| formula | case | method | remark | result |
|---|---|---|---|---|
| Ag interstitial in a-TiSi | inserted into the largest voids, then relaxed, average over sites | PBEsol on r2SCAN geometries | the same calculation in r2SCAN missed its lab check; a learned potential made the glass; other atoms move most in some hops; single hops understate the barrier to diffusion | lowest single-hop migration barrier 0.99 eV; transition-state solution energy for the easiest hop, relative to bulk silver 2.07 eV |
| Pt interstitial in a-Ta₂N | inserted into the largest voids, then relaxed, average over sites | PBEsol on r2SCAN geometries | the same calculation in r2SCAN missed its lab check; a learned potential made the glass; other atoms move most in some hops; some hops don't start from their lowest state; single hops understate the barrier to diffusion | lowest single-hop migration barrier 2.04 eV; transition-state solution energy for the easiest hop, relative to bulk platinum 0.97 eV |
| Ta interstitial in a-TiN | inserted into the largest voids, then relaxed, average over sites | PBEsol on r2SCAN geometries | the same calculation in r2SCAN missed its lab check; a learned potential made the glass; a lower path may be missing; single hops understate the barrier to diffusion | lowest single-hop migration barrier 1.96 eV; transition-state solution energy for the easiest hop, relative to bulk tantalum 1.38 eV |
| Sb interstitial in a-TaN | inserted into the largest voids, then relaxed, average over sites | PBEsol on r2SCAN geometries | the same calculation in r2SCAN missed its lab check; a learned potential made the glass; single hops understate the barrier to diffusion | lowest single-hop migration barrier 3.43 eV; transition-state solution energy for the easiest hop, relative to bulk antimony 4.91 eV |
| Zr interstitial in a-Ti₄₂C₁₇N₄₁ | inserted into the largest voids, then relaxed, average over sites | RPBE on r2SCAN geometries | the same calculation in r2SCAN missed its lab check; a learned potential made the glass; other atoms move most in some hops; single hops understate the barrier to diffusion | lowest single-hop migration barrier 1.16 eV; transition-state solution energy for the easiest hop, relative to bulk zirconium -0.39 eV |
| Cu interstitial in a-Zr₆₁Ni₃₉ | inserted into the largest voids, then relaxed, average over sites | RPBE on r2SCAN geometries | the same calculation in r2SCAN missed its lab check; a learned potential made the glass; some hops end in hardly any well; single hops understate the barrier to diffusion | lowest single-hop migration barrier 0.50 eV |
| an extra Ta atom in amorphous Ti37Al27C36 | relaxed from the largest voids, mean over sites | RPBE on r2SCAN geometries | the same calculation in r2SCAN missed its lab check; a learned potential made the glass; single hops understate the barrier to diffusion | lowest single-hop migration barrier 1.63 eV; transition-state solution energy for the easiest hop, relative to bulk tantalum 1.68 eV |
| Al interstitial in a-W₂C | inserted into the largest voids, then relaxed, average over sites | RPBE on r2SCAN geometries | the same calculation in r2SCAN missed its lab check; a learned potential made the glass; the glass settled further at some sites; single hops understate the barrier to diffusion | lowest single-hop migration barrier 1.94 eV; transition-state solution energy for the easiest hop, relative to bulk aluminum 2.29 eV |
| Zn interstitial in a-WN | inserted into the largest voids, then relaxed, average over sites | PBEsol on r2SCAN geometries | the same calculation in r2SCAN missed its lab check; a learned potential made the glass; the glass settled further at some sites; other atoms move most in some hops; some hops don't start from their lowest state; single hops understate the barrier to diffusion | lowest single-hop migration barrier 1.22 eV; transition-state solution energy for the easiest hop, relative to bulk zinc 1.97 eV |
| Ru interstitial in a-WN | inserted into the largest voids, then relaxed, average over sites | r2SCAN meta-GGA | this method missed its lab check; a learned potential made the glass; single hops understate the barrier to diffusion | lowest single-hop migration barrier 1.58 eV; transition-state solution energy for the easiest hop, relative to bulk ruthenium 2.38 eV |
| Hf interstitial in a-TaN | inserted into the largest voids, then relaxed, average over sites | PBEsol on r2SCAN geometries | the same calculation in r2SCAN missed its lab check; a learned potential made the glass; single hops understate the barrier to diffusion | lowest single-hop migration barrier 2.30 eV; transition-state solution energy for the easiest hop, relative to bulk hafnium 0.96 eV |
| Ir interstitial in a-Ta₂N | inserted into the largest voids, then relaxed, average over sites | RPBE on r2SCAN geometries | the same calculation in r2SCAN missed its lab check; a learned potential made the glass; other atoms move most in some hops; single hops understate the barrier to diffusion | lowest single-hop migration barrier 1.39 eV; transition-state solution energy for the easiest hop, relative to bulk iridium 0.79 eV |
| an extra Ru atom in amorphous Ta75Si25 | relaxed from the largest voids, mean over sites | RPBE on r2SCAN geometries | the same calculation in r2SCAN missed its lab check; a learned potential made the glass; some hops don't start from their lowest state; single hops understate the barrier to diffusion | lowest single-hop migration barrier 0.97 eV; transition-state solution energy for the easiest hop, relative to bulk ruthenium 1.24 eV |
| an extra B atom in amorphous Ti42C17N41 | relaxed from the largest voids, mean over sites | PBEsol on r2SCAN geometries | the same calculation in r2SCAN missed its lab check; a learned potential made the glass; single hops understate the barrier to diffusion | lowest single-hop migration barrier 1.27 eV; transition-state solution energy for the easiest hop, relative to bulk boron 0.88 eV |
| Ni interstitial in a-Ni₅₀Zr₅₀ | inserted into the largest voids, then relaxed, average over sites | PBEsol on r2SCAN geometries | the same calculation in r2SCAN missed its lab check; a learned potential made the glass; some hops end in hardly any well; single hops understate the barrier to diffusion | lowest single-hop migration barrier 0.72 eV |
| an extra Na atom in amorphous Ta50N32O18 | relaxed from the largest voids, mean over sites | r2SCAN meta-GGA | this method missed its lab check; a learned potential made the glass; the glass settled further at some sites; a lower path may be missing; single hops understate the barrier to diffusion | lowest single-hop migration barrier 2.97 eV; transition-state solution energy for the easiest hop, relative to bulk sodium 2.00 eV |
| an extra Si atom in amorphous Ta36Si14N50 | relaxed from the largest voids, mean over sites | PBEsol on r2SCAN geometries | the same calculation in r2SCAN missed its lab check; a learned potential made the glass; some hops don't start from their lowest state; the glass settled further at some sites; single hops understate the barrier to diffusion | lowest single-hop migration barrier 1.16 eV; transition-state solution energy for the easiest hop, relative to bulk silicon 1.38 eV |
| Cu interstitial in a-Ni₅₀Zr₅₀ | inserted into the largest voids, then relaxed, average over sites | RPBE on r2SCAN geometries | the same calculation in r2SCAN missed its lab check; a learned potential made the glass; single hops understate the barrier to diffusion | lowest single-hop migration barrier 0.67 eV |
| Cu interstitial in a-Ta₅₀C₂₅N₂₅ | inserted into the largest voids, then relaxed, average over sites | r2SCAN meta-GGA | this method missed its lab check; a learned potential made the glass; single hops understate the barrier to diffusion | lowest single-hop migration barrier 1.47 eV; transition-state solution energy for the easiest hop, relative to bulk copper 2.17 eV |
| an extra Li atom in amorphous Ti42C17N41 | relaxed from the largest voids, mean over sites | r2SCAN meta-GGA | this method missed its lab check; a learned potential made the glass; other atoms move most in some hops; single hops understate the barrier to diffusion | lowest single-hop migration barrier 0.62 eV; transition-state solution energy for the easiest hop, relative to bulk lithium -0.51 eV |
| an extra Hf atom in amorphous Ta4N5 | relaxed from the largest voids, mean over sites | RPBE on r2SCAN geometries | the same calculation in r2SCAN missed its lab check; a learned potential made the glass; the glass settled further at some sites; some hops don't start from their lowest state; some hops end in hardly any well; single hops understate the barrier to diffusion | lowest single-hop migration barrier 1.70 eV; transition-state solution energy for the easiest hop, relative to bulk hafnium 0.74 eV |
| Mo interstitial in a-Ru₅₀Ti₅₀ | inserted into the largest voids, then relaxed, average over sites | r2SCAN meta-GGA | this method missed its lab check; a learned potential made the glass; single hops understate the barrier to diffusion | lowest single-hop migration barrier 1.20 eV |
| Ir interstitial in a-Mo₂C | inserted into the largest voids, then relaxed, average over sites | RPBE on r2SCAN geometries | the same calculation in r2SCAN missed its lab check; a learned potential made the glass; other atoms move most in some hops; single hops understate the barrier to diffusion | lowest single-hop migration barrier 2.09 eV; transition-state solution energy for the easiest hop, relative to bulk iridium 2.90 eV |
| Ru interstitial in a-TiN | inserted into the largest voids, then relaxed, average over sites | RPBE on r2SCAN geometries | the same calculation in r2SCAN missed its lab check; a learned potential made the glass; the glass settled further at some sites; single hops understate the barrier to diffusion | lowest single-hop migration barrier 1.62 eV; transition-state solution energy for the easiest hop, relative to bulk ruthenium 2.70 eV |
| Cu interstitial in a-Ta₄N | inserted into the largest voids, then relaxed, average over sites | PBEsol on r2SCAN geometries | the same calculation in r2SCAN missed its lab check; a learned potential made the glass; single hops understate the barrier to diffusion | lowest single-hop migration barrier 2.08 eV; transition-state solution energy for the easiest hop, relative to bulk copper 1.75 eV |
| Rh interstitial in a-W₅₀Si₂₀N₃₀ | inserted into the largest voids, then relaxed, average over sites | RPBE on r2SCAN geometries | the same calculation in r2SCAN missed its lab check; a learned potential made the glass; single hops understate the barrier to diffusion | lowest single-hop migration barrier 1.26 eV; transition-state solution energy for the easiest hop, relative to bulk rhodium 1.46 eV |
| an extra Pt atom in amorphous Ti42C17N41 | relaxed from the largest voids, mean over sites | RPBE on r2SCAN geometries | the same calculation in r2SCAN missed its lab check; a learned potential made the glass; the glass settled further at some sites; some hops end in hardly any well; single hops understate the barrier to diffusion | lowest single-hop migration barrier 0.97 eV; transition-state solution energy for the easiest hop, relative to bulk platinum 1.60 eV |
| Rh interstitial in a-Ru₃₇Ta₃₇N₂₆ | inserted into the largest voids, then relaxed, average over sites | r2SCAN meta-GGA | this method missed its lab check; a learned potential made the glass; some hops end in hardly any well; single hops understate the barrier to diffusion | lowest single-hop migration barrier 1.39 eV; transition-state solution energy for the easiest hop, relative to bulk rhodium 2.16 eV |
| Ta interstitial in a-W₂N | inserted into the largest voids, then relaxed, average over sites | r2SCAN meta-GGA | this method missed its lab check; a learned potential made the glass; the glass settled further at some sites; a lower path may be missing; some hops end in hardly any well; other atoms move most in some hops; single hops understate the barrier to diffusion | lowest single-hop migration barrier 1.80 eV; transition-state solution energy for the easiest hop, relative to bulk tantalum 1.27 eV |
| Al interstitial in a-Ti₄₂C₁₇N₄₁ | inserted into the largest voids, then relaxed, average over sites | r2SCAN meta-GGA | this method missed its lab check; a learned potential made the glass; some hops end in hardly any well; single hops understate the barrier to diffusion | lowest single-hop migration barrier 1.38 eV; transition-state solution energy for the easiest hop, relative to bulk aluminum 0.54 eV |
| an extra Cu atom in amorphous Hf41Si11N48 | relaxed from the largest voids, mean over sites | r2SCAN meta-GGA | this method missed its lab check; a learned potential made the glass; other atoms move most in some hops; some hops don't start from their lowest state; single hops understate the barrier to diffusion | lowest single-hop migration barrier 0.82 eV; transition-state solution energy for the easiest hop, relative to bulk copper 1.41 eV |
| Li interstitial in a-Ti₃₇Al₂₇C₃₆ | inserted into the largest voids, then relaxed, average over sites | PBEsol on r2SCAN geometries | the same calculation in r2SCAN missed its lab check; a learned potential made the glass; single hops understate the barrier to diffusion | lowest single-hop migration barrier 1.03 eV; transition-state solution energy for the easiest hop, relative to bulk lithium 1.06 eV |